crystal  symmetry  functional  perceptual lightness L*  redness (a*)  b* value  CIELAB chroma
BaPd6Al12  R-3m  r2SCAN meta-GGA  81  0.00  -1  1
spinel CuS₄Zr₂  -  r2SCAN meta-GGA  68  -7  11  13
Y₄Ga₅Si₂ (yttrium gallium silicide)  P2/m  r2SCAN meta-GGA  76  2  -1  2
Ca₂Lu₂Sn₂O (calcium lutetium tin oxide)  I4/mmm  r2SCAN meta-GGA  70  -6  -4  7
intermetallic SrAu₂Zn₄  P4₂/mnm  r2SCAN meta-GGA  85  0.00  2  2
intermetallic LaRhIr₂Ga₄  R-3m  r2SCAN meta-GGA  76  -1  1  2
intermetallic BaZn₅  P6/mmm  r2SCAN meta-GGA  85  -1  -4  4
HoCuAs₂ (holmium copper arsenide)  P4/nmm  r2SCAN meta-GGA  72  5  6  8
intermetallic Hf₃CuZn₂  P4/mmm  r2SCAN meta-GGA  78  -1  2  2
SrRhPdSi₂ (strontium rhodium palladium silicide)  I-4m2  r2SCAN meta-GGA  74  0.00  14  14
La2Pd4Pt2Ge  I4/mmm  r2SCAN meta-GGA  74  3  1  3
intermetallic Ca₃LaZn₈  P3m1  r2SCAN meta-GGA  86  1  0.00  1
La₃SbSe₂  Immm  r²SCAN+rVV10  56  -4  -1  4
Ca₂Pd₄BiSb₃ (calcium palladium bismuth antimonide)  P-4m2  r2SCAN meta-GGA  74  14  20  24
intermetallic SrRh₂PdGa₄  R-3m  r2SCAN meta-GGA  78  3  10  11
Ca₂Pt₄ZnSb₃ (calcium platinum zinc antimonide)  P-4m2  r2SCAN meta-GGA  75  -1  7  7
ScTi4S8  R-3m  r2SCAN meta-GGA  69  -3  27  27
intermetallic SrBi  C2/m  r²SCAN+rVV10  69  -2  -3  3
LaZrSb (lanthanum zirconium antimonide)  P4/nmm  r²SCAN+rVV10  70  2  -1  3
Fe₂GeMn₂SiTi₂  P-4m2  r2SCAN meta-GGA  77  1  4  4
intermetallic Sc₂Nb  C2/m  r2SCAN meta-GGA  82  -1  2  3
intermetallic Ti₄NiRh₃  P4/mmm  r2SCAN meta-GGA  71  5  -6  7
intermetallic La₂Rh₂In₃  C2/m  r2SCAN meta-GGA  77  -2  2  3
intermetallic Sr₂MgPt₄In₃  P-4m2  r2SCAN meta-GGA  83  -2  15  15